Computed values

## PO* dissociation to O* and P* on the Mo(110) surface
harmonic transition-state theory on RPBE//rev-vdW-DF2 results
log10 of the rate constant of the forward reaction in s⁻¹ at 200 °C: 11.8
log10 of the rate constant of the forward reaction in s⁻¹ at 300 °C: 12.0
log10 of the rate constant of the forward reaction in s⁻¹ at 400 °C: 12.2
log10(k_rev/s⁻¹) at 300 °C, per site at unit coverages: -3.5

## surface step MoO2Br2* + Si* ⟶ MoO2Br* + SiBr* on tetragonal MoSi2(112) terminated by Si
harmonic transition-state theory on RPBE//rev-vdW-DF2 results
log10 of the forward rate constant in site⁻¹ s⁻¹ at 200 °C and unit coverages: 1.3
log10 of the forward rate constant in site⁻¹ s⁻¹ at 300 °C and unit coverages: 3.2
log10 of the forward rate constant in site⁻¹ s⁻¹ at 400 °C and unit coverages: 4.5

## decomposition of surface-bound CH3CHOH to surface-bound CH3CHO and hydrogen adatom on Ir(111)
harmonic transition-state theory on rev-vdW-DF2 results
remark: this method missed its lab check on barriers
log10 of the rate constant of the forward reaction in s⁻¹ at 200 °C: 7.4
log10 of the rate constant of the forward reaction in s⁻¹ at 300 °C: 8.4
log10 of the rate constant of the forward reaction in s⁻¹ at 400 °C: 9.1
log10(k_rev/s⁻¹) at 300 °C, per site at unit coverages: 7.2

## reaction Al(C2H5)2(dmap)* → Al(C2H5)2* + dmap* on Al-terminated θ-CuAl2(001), dmap: 1-dimethylamino-2-propoxide
harmonic transition-state theory on RPBE//rev-vdW-DF2 results
remark: the barrier may be too low, as DFT didn't follow the whole path; the barrier may be far too high, as the path may not begin at the reactant's lowest pose; an earlier saddle may be higher
log10 of the rate constant of the forward reaction in s⁻¹ at 200 °C: 0.4
log10 of the rate constant of the forward reaction in s⁻¹ at 300 °C: 2.6
log10 of the rate constant of the forward reaction in s⁻¹ at 400 °C: 4.1
log10(k_rev/s⁻¹) at 300 °C, per site at unit coverages: 3.2
reactive sticking coefficient at 300 °C (log10): -15.7

## reaction Mo((CH3)3CNH2)((CH3)3CN)(NH2)* → Mo((CH3)3CN)(NH2)* + (CH3)3CNH2* on Mo/N-terminated β-Mo2N(001)
harmonic transition-state theory on RPBE//rev-vdW-DF2 results
remark: the saddle is mainly another motion than the bond's breaking
log10 of the rate constant of the forward reaction in s⁻¹ at 200 °C: 10.1
log10 of the rate constant of the forward reaction in s⁻¹ at 300 °C: 10.8
log10 of the rate constant of the forward reaction in s⁻¹ at 400 °C: 11.4

## surface reaction TaF5* + H* → TaF4* + HF* on the Al-terminated Al3Ta(110) surface
harmonic transition-state theory on r²SCAN+rVV10//rev-vdW-DF2 results
remark: the same calculation in rev-vdW-DF2 missed its lab check on barriers; the saddle has no imaginary mode on a rigid slab
log10 of the forward rate constant in site⁻¹ s⁻¹ at 200 °C and unit coverages: -5.1
log10 of the forward rate constant in site⁻¹ s⁻¹ at 300 °C and unit coverages: -2.0
log10 of the forward rate constant in site⁻¹ s⁻¹ at 400 °C and unit coverages: 0.1
log10(k_rev/s⁻¹) at 300 °C, per site at unit coverages: 8.0

## dissociation of adsorbed AlH(CH3)Cl into Al(CH3)Cl* and H* on Al-terminated RuAl(100)
harmonic transition-state theory on RPBE//rev-vdW-DF2 results
log10 of the rate constant of the forward reaction in s⁻¹ at 200 °C: 4.3
log10 of the rate constant of the forward reaction in s⁻¹ at 300 °C: 5.9
log10 of the rate constant of the forward reaction in s⁻¹ at 400 °C: 7.1
log10(k_rev/s⁻¹) at 300 °C, per site at unit coverages: 11.2
reactive sticking coefficient at 300 °C (log10): 0.0

## CN_ads → C_ads + N_ads on Rh(111) (N precoverage 6.0 nm⁻²), periodic surface cell of 1.01 square nanometres
harmonic transition-state theory on RPBE//rev-vdW-DF2 results
remark: the layer has a lower arrangement that the search missed
log10 of the rate constant of the forward reaction in s⁻¹ at 200 °C: -13.1
log10 of the rate constant of the forward reaction in s⁻¹ at 300 °C: -8.7
log10 of the rate constant of the forward reaction in s⁻¹ at 400 °C: -5.7

## the reaction Ti(CH3)2* → Ti(CH2)(CH3)* + H* on Al-terminated Al3Ti(110)
harmonic transition-state theory on optB88-vdW//rev-vdW-DF2 results
remark: the same calculation in rev-vdW-DF2 missed its lab check on barriers; the barrier may be too low, as DFT didn't follow the whole path
log10 of the rate constant of the forward reaction in s⁻¹ at 200 °C: 5.8
log10 of the rate constant of the forward reaction in s⁻¹ at 300 °C: 7.0
log10 of the rate constant of the forward reaction in s⁻¹ at 400 °C: 7.9
log10(k_rev/s⁻¹) at 300 °C, per site at unit coverages: 9.0

## the reaction CH2CH* + O* → CH2C* + OH* on Ru(0001)
harmonic transition-state theory on RPBE//rev-vdW-DF2 results
log10 of the forward rate constant in site⁻¹ s⁻¹ at 200 °C and unit coverages: 0.6
log10 of the forward rate constant in site⁻¹ s⁻¹ at 300 °C and unit coverages: 2.8
log10 of the forward rate constant in site⁻¹ s⁻¹ at 400 °C and unit coverages: 4.4
log10(k_rev/s⁻¹) at 300 °C, per site at unit coverages: 4.1

## the reaction Ta((CH3)3CN)(N(CH3)2)2(NH)* → Ta((CH3)3CN)(N(CH3)2)2* + NH* on N-terminated ε-TaN(10-11)
harmonic transition-state theory on RPBE//rev-vdW-DF2 results
log10 of the rate constant of the forward reaction in s⁻¹ at 200 °C: -0.1
log10 of the rate constant of the forward reaction in s⁻¹ at 300 °C: 1.9
log10 of the rate constant of the forward reaction in s⁻¹ at 400 °C: 3.4
log10(k_rev/s⁻¹) at 300 °C, per site at unit coverages: -4.7

## the reaction Ti(HBr)(NH2)* → Ti(NH2)* + HBr* on N/Ti-terminated TiN(100)
harmonic transition-state theory on RPBE//rev-vdW-DF2 results
remark: freeing the products takes more than this barrier; a reactant or product has no intact minimum
log10 of the rate constant of the forward reaction in s⁻¹ at 200 °C: 7.1
log10 of the rate constant of the forward reaction in s⁻¹ at 300 °C: 8.0
log10 of the rate constant of the forward reaction in s⁻¹ at 400 °C: 8.7

## the reaction SiCl* → Cl* + Si* on Sc/Si-terminated ScSi(010) (axes c < a < b)
harmonic transition-state theory on RPBE//rev-vdW-DF2 results
remark: a bond is so stretched that an adsorbate may be little more than its pieces
log10 of the rate constant of the forward reaction in s⁻¹ at 200 °C: 12.6
log10 of the rate constant of the forward reaction in s⁻¹ at 300 °C: 12.5
log10 of the rate constant of the forward reaction in s⁻¹ at 400 °C: 12.5

## reaction Al(CH3CH(CH3)O)(N(CH3)2)2* → Al(CH3CH(CH3)O)(N(CH3)2)* + N(CH3)2* on Al-terminated γ-TiAl(110)
harmonic transition-state theory on optB88-vdW//rev-vdW-DF2 results
remark: the same calculation in rev-vdW-DF2 missed its lab check on barriers
log10 of the rate constant of the forward reaction in s⁻¹ at 200 °C: 7.3
log10 of the rate constant of the forward reaction in s⁻¹ at 300 °C: 8.5
log10 of the rate constant of the forward reaction in s⁻¹ at 400 °C: 9.3
log10(k_rev/s⁻¹) at 300 °C, per site at unit coverages: 8.6
reactive sticking coefficient at 300 °C (log10): 0.0

## the reaction CH2CH* → CH2* + CH* on Ru/Si-terminated CsCl-type RuSi(110)
harmonic transition-state theory on r²SCAN+rVV10//rev-vdW-DF2 results
remark: the same calculation in rev-vdW-DF2 missed its lab check on barriers
log10 of the rate constant of the forward reaction in s⁻¹ at 200 °C: -4.0
log10 of the rate constant of the forward reaction in s⁻¹ at 300 °C: -1.0
log10 of the rate constant of the forward reaction in s⁻¹ at 400 °C: 1.1
log10(k_rev/s⁻¹) at 300 °C, per site at unit coverages: 6.4

## reaction SiOC(CH3)(CHC(CH3)(O))* → acac* + Si* on Si-terminated PtSi(011) (axes b < a < c), acac: acetylacetonate
harmonic transition-state theory on optB88-vdW//rev-vdW-DF2 results
remark: the same calculation in rev-vdW-DF2 missed its lab check on barriers; the barrier may be too low, as DFT didn't follow the whole path; a much lower path may exist
log10 of the rate constant of the forward reaction in s⁻¹ at 200 °C: -0.6
log10 of the rate constant of the forward reaction in s⁻¹ at 300 °C: 2.0
log10 of the rate constant of the forward reaction in s⁻¹ at 400 °C: 3.8
log10(k_rev/s⁻¹) at 300 °C, per site at unit coverages: 3.9